First-principles data

Compound & Symmetry & System & Functional & Remark & Result \\
\hline
water attack on cluster-modeled SiCN (Si(OH)3-NHCH3) with Si-N bond rupture in aqueous solution & - & associative mechanism, in pure water, 3 extra water molecules treated explicitly & r2SCAN-D4/SMD//B3LYP-D4 & this method missed its lab check & Gibbs free energy of association of the separated reactants into the reactant complex at 25 °C -3.7 kJ/mol; relative free energy ΔG of the adduct IM1 at 25 °C (separated reactants taken as zero) 32.7 kJ/mol; relative free energy at 25 °C of the adduct formed as the second intermediate, with the sum of the isolated reactants set to zero -19.4 kJ/mol; free energy of the third transition state (Si-N bond breaking) with respect to the isolated reactants at 25 °C -5.9 kJ/mol; G(product complex) − G(separated reactants) at 25 °C -49.7 kJ/mol \\
InGaZnO4 with an amorphous structure & - & O atom (of a hydroxyl; neighbours Ga at 1.86 Å (which has 4 O), Zn at 2.04 Å (4 O), Zn at 2.48 Å (5 O); H at 0.985 Å; 0.99 Å from the defect) at interstitial H (charge +1; as a hydroxyl; nearest metals Zn at 2.3 Å, Ga at 2.5 Å, Zn at 2.6 Å, Ga at 2.7 Å and Zn at 3.4 Å) & r2SCAN with half a core hole & such values missed their lab check; a learned potential made the glass & defect-induced shift of the same atom's O K-edge onset 2.20 eV; O K-edge XAS spectral centroid relative to that of the same atom in the absence of the defect 1.24 eV \\
zinc blende GaN with O on 6.25% of the anion sites and compensating vacancies on 2.08% of the cation sites & - & stress-free, Ga47N45O3 cell & LDA & not checked against measurements & a-axis lattice constant 4.455 angstrom \\
amorphous indium-zinc oxide (1:1 In:Zn) & - & O atom (bonded to 3 In and 1 Zn; 3.05 Å from the defect) at an O vacancy holding one H (charge +1; as H on metal; the missing O was bonded to 1 In and 3 Zn; nearest metals Zn at 1.9 Å, Zn at 2.0 Å, Zn at 2.1 Å, Zn at 2.7 Å and In at 3.0 Å) & LAK on r2SCAN geometries & such values missed their lab check; a learned potential made the glass; includes a lasting rearrangement of the glass; the sign means little, as η is near 1 & ¹⁷O quadrupolar coupling constant C_Q -2.02 MHz \\
a-Al2O3 with an OH site density of 7.2 sites/nm² & - & bis(ethylbenzene)molybdenum adsorbed on a full inhibitor layer of aniline (bound by aniline + OH* → C6H6N* + H2O; 4.5 per nm²), less one molecule per cell,, supercell area of 1.11 nm² & transition-state theory on optB88-vdW//r2SCAN+rVV10 & not checked against measurements; one patch of a glass that a learned potential made; the slab has a lower form; with estimated vibrations & activation energy of non-dissociative desorption at 250 °C (Arrhenius) 1.05 eV; base-10 logarithm of the rate constant for desorption of the intact molecule in s⁻¹ at 150 °C 5.9; base-10 logarithm of the rate constant for desorption of the intact molecule in s⁻¹ at 250 °C 8.3; base-10 logarithm of the rate constant for desorption of the intact molecule in s⁻¹ at 350 °C 9.9 \\
1L WSe2 covered by amorphous HfO2 & - & O atom (bonded to 2 Hf at 1.98 to 2.01 Å with an angle of 104°; 5.5 Å into the amorphous HfO2 from the interface) in a stack & HSE06 on HSE06+D3(BJ) geometries & one small model of the interface & oxygen partial atomic charge (IAO scheme, ground state) -0.77 e \\
a-Si3N4 with 4.3 NH2/nm² and 4.3 NH/nm² & - & MoCl5 adsorbed on a full inhibitor layer of 1,2-ethanedithiol (bound by ethanedithiol + NH2* → C2H5S2* + NH3; 3.4 per nm²), less one molecule per cell,, A = 1.16 nm², P = 10 Pa & transition-state theory on optB88-vdW//r2SCAN+rVV10 & not checked against measurements; one patch of a glass that a learned potential made; the reference layer relaxed to a lower form; the slab has a lower form; with estimated vibrations & log10(equilibrium coverage) of the molecularly adsorbed species at 400 °C, as a fraction of sites and with reactions neglected -3.3 \\
w-Al0.75Sc0.25N:Y with Y at 4.17% of cation sites & - & relaxed lattice parameters and positions (zero stress), one Al34Sc12Y2N48 SQS, no configurational averaging & HSE06 & this method missed its lab check & calculated band-gap energy (counting any defect levels) 4.71 eV \\
amorphous In2O3 & - & O atom (bonded to 4 In; 3.21 Å from the defect) at interstitial H (charge -1; as H on metal; nearest metals In at 1.8 Å, In at 1.9 Å, In at 3.2 Å, In at 3.3 Å and In at 3.4 Å) & HSE06 on r2SCAN geometries & such values missed their lab check; a learned potential made the glass; usually not the lowest form at this charge; includes a lasting rearrangement of the glass & ¹⁷O quadrupolar coupling constant C_Q -3.56 MHz \\
3C-SiC & #216 & vacancy on the silicon sublattice (V_Si), most stable configuration of each charge state & r2SCAN & not checked against measurements & principal value of the isotropic elastic dipole tensor, P, for q = -1 and EF = E_VBM (positive = expansive) 3.5 eV \\
N on O's site in amorphous In-Ga oxide (In:Ga = 3:1) & - & - & HSE06 & a learned potential made the glass; not checked against measurements, and a related check on crystals missed; a single hole may be bound too weakly & standard deviation over sites of the effective correlation energy U 0.53 eV \\
zinc blende Si0.5Ge0.5 & #216 & complex formed by a vacancy on the silicon sublattice and germanium-site phosphorus (V_Si–P_Ge), spin-1/2 center in the ordered alloy, -2 charge state, symmetry close to Cs & PBEsol on HSE06 geometries & - & total germanium spin population 0.55 electrons; total phosphorus spin population 0.01 electrons; total silicon spin population 0.44 electrons \\
In-Ga-Zn oxide (amorphous, 1:3:6 metal atomic ratio) & - & O atom (bonded to 1 Ga and 3 Zn; 3.01 Å from the defect) at interstitial H (charge -1; as H on metal; nearest metals Zn at 1.6 Å, Zn at 1.7 Å, Ga at 2.3 Å, Zn at 2.8 Å and In at 3.1 Å) & r2SCAN & such values missed their lab check; a learned potential made the glass; usually not the lowest form at this charge & ¹⁷O quadrupolar coupling constant C_Q 2.45 MHz; electric field gradient asymmetry parameter 0.47 \\
single gas-phase pair of neutral Pt atoms & - & collision: head-on, energy: CM frame, electronic state: lowest found & scalar-relativistic ωB97M-V & not checked against measurements; lacks spin-orbit coupling, which matters here & distance of closest approach at 1 eV 1.909 angstrom; distance of closest approach at 3 eV 1.842 angstrom; distance of closest approach at 10 eV 1.695 angstrom; distance of closest approach at 30 eV 1.502 angstrom; distance of closest approach at 100 eV 1.253 angstrom \\
Ru(CO)2(ads) → Ru(CO)(ads) + CO(ads) on Ru(10-11) & - & - & RPBE//rev-vdW-DF2 & - & energy barrier for the surface reaction from the adsorbed initial state 0.25 eV \\
one Ir atom on free-standing pristine monolayer 1H-WSe2, at 2% biaxial tension & - & at its adsorption site & r2SCAN+rVV10 & this method missed its lab check & distance from the sheet's mid-plane 2.65 angstrom \\
aqueous-phase Si–N bond breaking by HF in silicon nitride modeled by the Si(NH2)2F-NHSiH3 cluster & - & associative pathway, 2 additional explicit waters, etchant concentration 1 mol/L & ωB97M-V/C-PCM//B3LYP-D4 & this method missed its lab check; in ωB97M-V/SMD it lies below a neighboring minimum, so is no barrier from that side & free energy of the Si–F bond-forming transition state TS1 relative to the isolated reactants at 25 °C 36.0 kJ/mol; Gibbs free energy of TS3 (H transfer) relative to the separated reactants at 25 °C -20.4 kJ/mol \\
gaseous ZnMe(CH2Ph)⁺ & - & doublet, cation of: (benzyl)(methyl)zinc & ωB97X-D3(BJ) & - & zero-point energy 4.187 eV \\
single Au atom on freestanding monolayer 1H-WS2 with a V_W defect & - & - & RPBE on r2SCAN+rVV10 geometries & the same calculation in r2SCAN+rVV10 missed its lab check; may not be converged & transition-state energy relative to the isolated atom, for passage through the sheet -1.79 eV; transition-state energy of through-layer migration, adatom on the pristine layer as reference -1.54 eV \\
Si(100) 2×1 with both atoms of every dimer bearing one F & - & etch step (*Si)2(*SiF)Si• + SF6(g) → (*Si)2(*SiF)SiF + SF5(g) (the dangling bond taking F from SF6), cell area 1.18 nm² & HSE06-D3(BJ)//r2SCAN+rVV10 with a CCSD(T) cluster correction & this method missed its lab check on barriers; semilocal DFT tends to lower or remove radicals' barriers & activation energy Ea, referenced to the adsorbed state 1.02 eV; transition state energy with respect to the separated reactants 0.79 eV; overall activation barrier including product desorption (maximum energy increase from any state to a subsequent one) 1.02 eV \\
a-Si:H with 10 at.% H (H12Si108 model) & - & one NH3 molecule, single-cell bottleneck, center-to-nearest-atom distance 1.01 Å in the pristine glass, closest approach 1.89 Å between N and Si & r2SCAN+rVV10 & a learned potential made the glass; bonds of the glass change; for the intact gas, which may also react with the glass; the gas only turns or shifts at the saddle; the barrier is only a lower bound for its path; a lower path may be missing; the top is approximate, as no saddle converged & distance covered in the barrier-crossing hop 0.3 angstrom; largest shift in position of a glass atom from before to after the hop 2.0 angstrom; energy barrier for that single jump from its higher-energy side at coarser settings 0.44 eV; ΔE‡ for that one hop from the deeper to the shallower site (coarser settings) 1.24 eV \\
MgO (magnesium oxide) & #225 & magnesium-site strontium (Sr_Mg) & r2SCAN & - & unpaired electron number in the q = +1 state 1; unpaired electron number in the q = 0 state 0.0 \\
bare Cu(111) & - & C atom (bonded to H and 2 C; one of 4 alike) of intact adsorbed MgCp2, coverage 1.14 per nm² & RPBE ΔSCF on r2SCAN+rVV10 geometries & its lab check passed, but had no case like this; partly dissociated, with a bond stretched by over 18%; at best metastable, as a reacted form is lower & BE(C 1s) relative to the Fermi edge with single-line experimental calibration 283.79 eV \\
the gas-phase reaction TeCl(OiPr) → TeCl + OiPr & - & - & a collision-limit estimate on ωB97M-V//PBE0-D3(BJ) & not checked against measurements; spin-orbit coupling is treated only roughly & log10(k∞,max/s⁻¹) at 200 °C -6.1; log10(k∞,max/s⁻¹) at 300 °C -1.8; log10(k∞,max/s⁻¹) at 400 °C 1.2 \\
the reaction CH2CC* → CH2C* + C* on Mo/N-terminated β-Mo2N(001) & - & - & harmonic transition-state theory on optB88-vdW//rev-vdW-DF2 & the same calculation in rev-vdW-DF2 missed its lab check on barriers & common logarithm of the rate constant of the back reaction in s⁻¹ per site, at 300 °C and unit coverages -6.5 \\
amorphous In-Ga-Zn oxide (In:Ga:Zn = 2:1:2) & - & In atom (bonded to 4 O; to 5 O without the defect; 3.00 Å from the defect) at an O vacancy (charge +2; the missing O was bonded to 1 In, 1 Ga and 1 Zn; nearest metals Zn at 2.3 Å, Ga at 2.7 Å, In at 3.0 Å, In at 3.1 Å and Ga at 3.4 Å) & r2SCAN & not checked against measurements; a learned potential made the glass; without the cell's charged background, about 0.2 eV higher per unit of positive charge; with the core hole its sign may differ & In 1s XPS binding energy shift (initial-state approximation) referenced to the mean of all In sites in the defect-free film 0.10 eV; initial-state chemical shift of the In 1s XPS binding energy from the same atom's defect-free value 0.11 eV \\
single Ni atom on free-standing graphene with a six-atom vacancy (one ring removed) whose 6 edge atoms are each terminated by one F & - & - & r2SCAN+rVV10 & this method missed its lab check & transition-state energy relative to the isolated atom, for passage through the sheet -0.59 eV; energy of the penetration transition state referenced to bulk Ni 4.26 eV; transition-state energy of through-layer migration, adatom on the pristine layer as reference 0.60 eV \\
anatase polymorph of TiO2 with 4 Sc and 4 Ta incorporated substitutionally at Ti sites for every 8 formula units & - & lowest-energy configuration found, relaxed to zero stress, space group P2/c & DD-PBE0 on r2SCAN+rVV10 geometries & not checked against measurements & calculated band-gap energy 5.81 eV \\
SiI3N(CH3)2 adsorbate on Mo5Si3(110), Si-terminated & - & - & rev-vdW-DF2 & this method missed its lab check & E_ads (negative if bound) -1.03 eV; formation energy referenced to gas-phase CH4, NH3, SiH4, HI and H2 -1.69 eV \\
bare C54-TiSi2(001) & - & surface Ti atom (bonded to 8 Si, and to O of the adsorbate; 0.1 Å above the adsorbate-free surface's top heavy atom; one of 2 alike) beside reacted MoO2Cl2 (split into ClMoO2 (on Si and Ti) and Cl (on Ti)), coverage 0.64 per nm² & r2SCAN+rVV10 & the thin slab distorts; the surface is metastable, as it has a lower form; other products may be lower & Ti-Si bond length (min) 2.60 angstrom; largest bond length d(Ti–Si) 3.08 angstrom; titanium–oxygen bond distance to the adsorbate 1.90 angstrom \\
hydroxylated monoclinic HfO2 (-111) facet with 2.3 terminal OH and 2.3 μ-OH groups per nm² & - & surface Hf atom (bonded to 6 O, and to N of the adsorbate; 1.8 Å below the adsorbate-free surface's top heavy atom) beside intact adsorbed 1,2,4-triazole, adsorbed at an areal density of 0.76/nm² & r2SCAN on r2SCAN+rVV10 geometries & - & ground-state Bader charge of Hf 2.66 e; final-state partial charge on Hf from Bader analysis, including the charge of the core hole 2.80 e \\
zinc blende GaSb & - & gallium-site silicon (Si_Ga), defects of charge +1 at 1 × 10²⁰ cm⁻³, no scattering by free electrons or holes & HSE06 (partly with r2SCAN force constants) + T-matrix and Boltzmann transport & the same calculation in r2SCAN missed its lab check on dopants that give free carriers & average defect scattering rate of 0.5 THz phonons from mass contrast alone 0.0058 ns⁻¹; average defect scattering rate of 1 THz phonons from mass contrast alone 0.12 ns⁻¹; average defect scattering rate of 1.5 THz phonons from mass contrast alone 1.4 ns⁻¹; average defect scattering rate of 2 THz phonons from mass contrast alone 8.3 ns⁻¹; average defect scattering rate of 3 THz phonons from mass contrast alone 5.7 ns⁻¹ \\